First-principles data

OH adsorbed on the Al(CH3)-precovered (6.9 nm⁻²), Al/Rh-terminated RhAl(110) surface (in-plane cell area 1.01 nm²) was studied in rev-vdW-DF2 (remark: the surface itself rearranges; the layer rearranges into a higher form than its reference, and a lower one may exist; an adsorbed state may be short-lived), where its adsorbate net charge from Bader charge analysis equals -0.85 e, its adsorption-induced work function change equals 0.33 eV and its wavenumber of the stiffest harmonic adsorbate mode equals 3705 cm^-1. CO2 adsorbed on fluorinated bixbyite In2O3(111) with 3.4 bridging F per nm² (adsorbed as the whole molecule, 0.56 per square nanometre) was studied in r²SCAN+rVV10 (remark: a bond of the surface opens), where its Q_Bader(adsorbate), net equals -0.18 e and its vacuum level shift upon adsorption equals 0.43 eV.